Relaxed structures from a DFT study of an ordered alloy with Cu on 1 of 16 Mo sites in Mo (Im-3m); neutral Mo15Cu cell of symmetry Pm-3m, in tension along [100]

They can include metastable forms, forms that only their symmetry keeps from distorting, and reference structures, such as a clean host or a free molecule. Many lattices were held, and may come from another functional.

The crystal with its guest (Mo15Cu), relaxed in r2SCAN with the lattice free:
{"group": "Pm-3m", "cell": {"a": 6.279}, "sites": [["Cu", "1a", 0, 0, 0], ["Mo", "1b", 0.5, 0.5, 0.5], ["Mo", "3c", 0, 0.5, 0.5], ["Mo", "3d", 0, 0, 0.5], ["Mo", "8g", 0.2512, 0.2512, 0.2512]]}

The crystal with its guest (Mo15Cu), relaxed in r2SCAN with its tensile strain held at 1% and its other strains free:
{"group": "P4/mmm", "cell": {"a": 6.261, "c": 6.342}, "sites": [["Cu", "1a", 0, 0, 0], ["Mo", "1b", 0, 0, 0.5], ["Mo", "1c", 0.5, 0.5, 0], ["Mo", "1d", 0.5, 0.5, 0.5], ["Mo", "2e", 0, 0.5, 0.5], ["Mo", "2f", 0, 0.5, 0], ["Mo", "8r", 0.2512, 0.2512, 0.2515]]}

The crystal with its guest (Mo15Cu), relaxed in r2SCAN with its tensile strain held at 2.5% and its other strains free:
{"group": "P4/mmm", "cell": {"a": 6.235, "c": 6.436}, "sites": [["Cu", "1a", 0, 0, 0], ["Mo", "1b", 0, 0, 0.5], ["Mo", "1c", 0.5, 0.5, 0], ["Mo", "1d", 0.5, 0.5, 0.5], ["Mo", "2e", 0, 0.5, 0.5], ["Mo", "2f", 0, 0.5, 0], ["Mo", "8r", 0.2511, 0.2511, 0.2518]]}

The crystal with its guest (Mo15Cu), relaxed in r2SCAN with its tensile strain held at 5% and its other strains free:
{"group": "P4/mmm", "cell": {"a": 6.191, "c": 6.593}, "sites": [["Cu", "1a", 0, 0, 0], ["Mo", "1b", 0, 0, 0.5], ["Mo", "1c", 0.5, 0.5, 0], ["Mo", "1d", 0.5, 0.5, 0.5], ["Mo", "2e", 0, 0.5, 0.5], ["Mo", "2f", 0, 0.5, 0], ["Mo", "8r", 0.2507, 0.2507, 0.2525]]}

The crystal with its guest (Mo15Cu), relaxed in r2SCAN with its tensile strain held at 7.5% and its other strains free:
{"group": "P4/mmm", "cell": {"a": 6.148, "c": 6.75}, "sites": [["Cu", "1a", 0, 0, 0], ["Mo", "1b", 0, 0, 0.5], ["Mo", "1c", 0.5, 0.5, 0], ["Mo", "1d", 0.5, 0.5, 0.5], ["Mo", "2e", 0, 0.5, 0.5], ["Mo", "2f", 0, 0.5, 0], ["Mo", "8r", 0.2502, 0.2502, 0.253]]}

The crystal with its guest (Mo15Cu), relaxed in r2SCAN with its tensile strain held at 10% and its other strains free:
{"group": "P4/mmm", "cell": {"a": 6.103, "c": 6.907}, "sites": [["Cu", "1a", 0, 0, 0], ["Mo", "1b", 0, 0, 0.5], ["Mo", "1c", 0.5, 0.5, 0], ["Mo", "1d", 0.5, 0.5, 0.5], ["Mo", "2e", 0, 0.5, 0.5], ["Mo", "2f", 0, 0.5, 0], ["Mo", "8r", 0.2497, 0.2497, 0.2534]]}

The crystal with its guest (Mo15Cu), relaxed in r2SCAN with its tensile strain held at 11.25% and its other strains free:
{"group": "P4/mmm", "cell": {"a": 6.075, "c": 6.985}, "sites": [["Cu", "1a", 0, 0, 0], ["Mo", "1b", 0, 0, 0.5], ["Mo", "1c", 0.5, 0.5, 0], ["Mo", "1d", 0.5, 0.5, 0.5], ["Mo", "2e", 0, 0.5, 0.5], ["Mo", "2f", 0, 0.5, 0], ["Mo", "8r", 0.2493, 0.2493, 0.2538]]}

The crystal with its guest (Mo15Cu), relaxed in r2SCAN with its tensile strain held at 15% and its other strains free:
{"group": "P4/mmm", "cell": {"a": 5.983, "c": 7.221}, "sites": [["Cu", "1a", 0, 0, 0], ["Mo", "1b", 0, 0, 0.5], ["Mo", "1c", 0.5, 0.5, 0], ["Mo", "1d", 0.5, 0.5, 0.5], ["Mo", "2e", 0, 0.5, 0.5], ["Mo", "2f", 0, 0.5, 0], ["Mo", "8r", 0.2481, 0.2481, 0.2541]]}

The crystal with its guest (Mo15Cu), relaxed in r2SCAN with its tensile strain held at 13.75% and its other strains free:
{"group": "P4/mmm", "cell": {"a": 6.016, "c": 7.142}, "sites": [["Cu", "1a", 0, 0, 0], ["Mo", "1b", 0, 0, 0.5], ["Mo", "1c", 0.5, 0.5, 0], ["Mo", "1d", 0.5, 0.5, 0.5], ["Mo", "2e", 0, 0.5, 0.5], ["Mo", "2f", 0, 0.5, 0], ["Mo", "8r", 0.2484, 0.2484, 0.2543]]}

The crystal with its guest (Mo15Cu), relaxed in r2SCAN with its tensile strain held at 12.5% and its other strains free:
{"group": "P4/mmm", "cell": {"a": 6.047, "c": 7.064}, "sites": [["Cu", "1a", 0, 0, 0], ["Mo", "1b", 0, 0, 0.5], ["Mo", "1c", 0.5, 0.5, 0], ["Mo", "1d", 0.5, 0.5, 0.5], ["Mo", "2e", 0, 0.5, 0.5], ["Mo", "2f", 0, 0.5, 0], ["Mo", "8r", 0.2488, 0.2488, 0.2543]]}

The crystal with its guest (Mo15Cu), relaxed in PBEsol with the lattice free:
{"group": "Pm-3m", "cell": {"a": 6.238}, "sites": [["Cu", "1a", 0, 0, 0], ["Mo", "1b", 0.5, 0.5, 0.5], ["Mo", "3c", 0, 0.5, 0.5], ["Mo", "3d", 0, 0, 0.5], ["Mo", "8g", 0.2513, 0.2513, 0.2513]]}

The crystal with its guest (Mo15Cu), relaxed in PBEsol with its tensile strain held at 1% and its other strains free:
{"group": "P4/mmm", "cell": {"a": 6.219, "c": 6.3}, "sites": [["Cu", "1a", 0, 0, 0], ["Mo", "1b", 0, 0, 0.5], ["Mo", "1c", 0.5, 0.5, 0], ["Mo", "1d", 0.5, 0.5, 0.5], ["Mo", "2e", 0, 0.5, 0.5], ["Mo", "2f", 0, 0.5, 0], ["Mo", "8r", 0.2512, 0.2512, 0.2515]]}

The crystal with its guest (Mo15Cu), relaxed in PBEsol with its tensile strain held at 2.5% and its other strains free:
{"group": "P4/mmm", "cell": {"a": 6.192, "c": 6.394}, "sites": [["Cu", "1a", 0, 0, 0], ["Mo", "1b", 0, 0, 0.5], ["Mo", "1c", 0.5, 0.5, 0], ["Mo", "1d", 0.5, 0.5, 0.5], ["Mo", "2e", 0, 0.5, 0.5], ["Mo", "2f", 0, 0.5, 0], ["Mo", "8r", 0.2511, 0.2511, 0.2518]]}

The crystal with its guest (Mo15Cu), relaxed in PBEsol with its tensile strain held at 5% and its other strains free:
{"group": "P4/mmm", "cell": {"a": 6.148, "c": 6.55}, "sites": [["Cu", "1a", 0, 0, 0], ["Mo", "1b", 0, 0, 0.5], ["Mo", "1c", 0.5, 0.5, 0], ["Mo", "1d", 0.5, 0.5, 0.5], ["Mo", "2e", 0, 0.5, 0.5], ["Mo", "2f", 0, 0.5, 0], ["Mo", "8r", 0.2508, 0.2508, 0.2524]]}

The crystal with its guest (Mo15Cu), relaxed in PBEsol with its tensile strain held at 7.5% and its other strains free:
{"group": "P4/mmm", "cell": {"a": 6.104, "c": 6.706}, "sites": [["Cu", "1a", 0, 0, 0], ["Mo", "1b", 0, 0, 0.5], ["Mo", "1c", 0.5, 0.5, 0], ["Mo", "1d", 0.5, 0.5, 0.5], ["Mo", "2e", 0, 0.5, 0.5], ["Mo", "2f", 0, 0.5, 0], ["Mo", "8r", 0.2504, 0.2504, 0.2528]]}

The crystal with its guest (Mo15Cu), relaxed in PBEsol with its tensile strain held at 10% and its other strains free:
{"group": "P4/mmm", "cell": {"a": 6.055, "c": 6.862}, "sites": [["Cu", "1a", 0, 0, 0], ["Mo", "1b", 0, 0, 0.5], ["Mo", "1c", 0.5, 0.5, 0], ["Mo", "1d", 0.5, 0.5, 0.5], ["Mo", "2e", 0, 0.5, 0.5], ["Mo", "2f", 0, 0.5, 0], ["Mo", "8r", 0.2498, 0.2498, 0.2532]]}

The crystal with its guest (Mo15Cu), relaxed in PBEsol with its tensile strain held at 11.25% and its other strains free:
{"group": "P4/mmm", "cell": {"a": 6.027, "c": 6.94}, "sites": [["Cu", "1a", 0, 0, 0], ["Mo", "1b", 0, 0, 0.5], ["Mo", "1c", 0.5, 0.5, 0], ["Mo", "1d", 0.5, 0.5, 0.5], ["Mo", "2e", 0, 0.5, 0.5], ["Mo", "2f", 0, 0.5, 0], ["Mo", "8r", 0.2494, 0.2494, 0.2534]]}

The crystal with its guest (Mo15Cu), relaxed in PBEsol with its tensile strain held at 15% and its other strains free:
{"group": "P4/mmm", "cell": {"a": 5.927, "c": 7.173}, "sites": [["Cu", "1a", 0, 0, 0], ["Mo", "1b", 0, 0, 0.5], ["Mo", "1c", 0.5, 0.5, 0], ["Mo", "1d", 0.5, 0.5, 0.5], ["Mo", "2e", 0, 0.5, 0.5], ["Mo", "2f", 0, 0.5, 0], ["Mo", "8r", 0.2487, 0.2487, 0.252]]}

The crystal with its guest (Mo15Cu), relaxed in PBEsol with its tensile strain held at 13.75% and its other strains free:
{"group": "P4/mmm", "cell": {"a": 5.965, "c": 7.096}, "sites": [["Cu", "1a", 0, 0, 0], ["Mo", "1b", 0, 0, 0.5], ["Mo", "1c", 0.5, 0.5, 0], ["Mo", "1d", 0.5, 0.5, 0.5], ["Mo", "2e", 0, 0.5, 0.5], ["Mo", "2f", 0, 0.5, 0], ["Mo", "8r", 0.2486, 0.2486, 0.2536]]}

The crystal with its guest (Mo15Cu), relaxed in PBEsol with its tensile strain held at 12.5% and its other strains free:
{"group": "P4/mmm", "cell": {"a": 5.998, "c": 7.018}, "sites": [["Cu", "1a", 0, 0, 0], ["Mo", "1b", 0, 0, 0.5], ["Mo", "1c", 0.5, 0.5, 0], ["Mo", "1d", 0.5, 0.5, 0.5], ["Mo", "2e", 0, 0.5, 0.5], ["Mo", "2f", 0, 0.5, 0], ["Mo", "8r", 0.249, 0.249, 0.2536]]}

The crystal with its guest (Mo15Cu), relaxed in PBEsol with its tensile strain held at 11.9% and its other strains free:
{"group": "P4/mmm", "cell": {"a": 6.013, "c": 6.98}, "sites": [["Cu", "1a", 0, 0, 0], ["Mo", "1b", 0, 0, 0.5], ["Mo", "1c", 0.5, 0.5, 0], ["Mo", "1d", 0.5, 0.5, 0.5], ["Mo", "2e", 0, 0.5, 0.5], ["Mo", "2f", 0, 0.5, 0], ["Mo", "8r", 0.2491, 0.2491, 0.2534]]}

The crystal with its guest (Mo15Cu), relaxed in RPBE with the lattice free:
{"group": "Pm-3m", "cell": {"a": 6.332}, "sites": [["Cu", "1a", 0, 0, 0], ["Mo", "1b", 0.5, 0.5, 0.5], ["Mo", "3c", 0, 0.5, 0.5], ["Mo", "3d", 0, 0, 0.5], ["Mo", "8g", 0.2515, 0.2515, 0.2515]]}

The crystal with its guest (Mo15Cu), relaxed in RPBE with its tensile strain held at 1% and its other strains free:
{"group": "P4/mmm", "cell": {"a": 6.313, "c": 6.395}, "sites": [["Cu", "1a", 0, 0, 0], ["Mo", "1b", 0, 0, 0.5], ["Mo", "1c", 0.5, 0.5, 0], ["Mo", "1d", 0.5, 0.5, 0.5], ["Mo", "2e", 0, 0.5, 0.5], ["Mo", "2f", 0, 0.5, 0], ["Mo", "8r", 0.2515, 0.2515, 0.2517]]}

The crystal with its guest (Mo15Cu), relaxed in RPBE with its tensile strain held at 2.5% and its other strains free:
{"group": "P4/mmm", "cell": {"a": 6.286, "c": 6.49}, "sites": [["Cu", "1a", 0, 0, 0], ["Mo", "1b", 0, 0, 0.5], ["Mo", "1c", 0.5, 0.5, 0], ["Mo", "1d", 0.5, 0.5, 0.5], ["Mo", "2e", 0, 0.5, 0.5], ["Mo", "2f", 0, 0.5, 0], ["Mo", "8r", 0.2513, 0.2513, 0.2521]]}

The crystal with its guest (Mo15Cu), relaxed in RPBE with its tensile strain held at 5% and its other strains free:
{"group": "P4/mmm", "cell": {"a": 6.242, "c": 6.648}, "sites": [["Cu", "1a", 0, 0, 0], ["Mo", "1b", 0, 0, 0.5], ["Mo", "1c", 0.5, 0.5, 0], ["Mo", "1d", 0.5, 0.5, 0.5], ["Mo", "2e", 0, 0.5, 0.5], ["Mo", "2f", 0, 0.5, 0], ["Mo", "8r", 0.251, 0.251, 0.2528]]}

The crystal with its guest (Mo15Cu), relaxed in RPBE with its tensile strain held at 7.5% and its other strains free:
{"group": "P4/mmm", "cell": {"a": 6.198, "c": 6.806}, "sites": [["Cu", "1a", 0, 0, 0], ["Mo", "1b", 0, 0, 0.5], ["Mo", "1c", 0.5, 0.5, 0], ["Mo", "1d", 0.5, 0.5, 0.5], ["Mo", "2e", 0, 0.5, 0.5], ["Mo", "2f", 0, 0.5, 0], ["Mo", "8r", 0.2505, 0.2505, 0.2534]]}

The crystal with its guest (Mo15Cu), relaxed in RPBE with its tensile strain held at 10% and its other strains free:
{"group": "P4/mmm", "cell": {"a": 6.149, "c": 6.965}, "sites": [["Cu", "1a", 0, 0, 0], ["Mo", "1b", 0, 0, 0.5], ["Mo", "1c", 0.5, 0.5, 0], ["Mo", "1d", 0.5, 0.5, 0.5], ["Mo", "2e", 0, 0.5, 0.5], ["Mo", "2f", 0, 0.5, 0], ["Mo", "8r", 0.25, 0.25, 0.254]]}

The crystal with its guest (Mo15Cu), relaxed in RPBE with its tensile strain held at 11.25% and its other strains free:
{"group": "P4/mmm", "cell": {"a": 6.123, "c": 7.044}, "sites": [["Cu", "1a", 0, 0, 0], ["Mo", "1b", 0, 0, 0.5], ["Mo", "1c", 0.5, 0.5, 0], ["Mo", "1d", 0.5, 0.5, 0.5], ["Mo", "2e", 0, 0.5, 0.5], ["Mo", "2f", 0, 0.5, 0], ["Mo", "8r", 0.2496, 0.2496, 0.2544]]}

The crystal with its guest (Mo15Cu), relaxed in RPBE with its tensile strain held at 15% and its other strains free:
{"group": "P4/mmm", "cell": {"a": 6.027, "c": 7.281}, "sites": [["Cu", "1a", 0, 0, 0], ["Mo", "1b", 0, 0, 0.5], ["Mo", "1c", 0.5, 0.5, 0], ["Mo", "1d", 0.5, 0.5, 0.5], ["Mo", "2e", 0, 0.5, 0.5], ["Mo", "2f", 0, 0.5, 0], ["Mo", "8r", 0.2486, 0.2486, 0.2542]]}

The crystal with its guest (Mo15Cu), relaxed in RPBE with its tensile strain held at 13.75% and its other strains free:
{"group": "P4/mmm", "cell": {"a": 6.062, "c": 7.202}, "sites": [["Cu", "1a", 0, 0, 0], ["Mo", "1b", 0, 0, 0.5], ["Mo", "1c", 0.5, 0.5, 0], ["Mo", "1d", 0.5, 0.5, 0.5], ["Mo", "2e", 0, 0.5, 0.5], ["Mo", "2f", 0, 0.5, 0], ["Mo", "8r", 0.2486, 0.2486, 0.2551]]}

The crystal with its guest (Mo15Cu), relaxed in RPBE with its tensile strain held at 12.5% and its other strains free:
{"group": "P4/mmm", "cell": {"a": 6.094, "c": 7.123}, "sites": [["Cu", "1a", 0, 0, 0], ["Mo", "1b", 0, 0, 0.5], ["Mo", "1c", 0.5, 0.5, 0], ["Mo", "1d", 0.5, 0.5, 0.5], ["Mo", "2e", 0, 0.5, 0.5], ["Mo", "2f", 0, 0.5, 0], ["Mo", "8r", 0.2492, 0.2492, 0.2548]]}
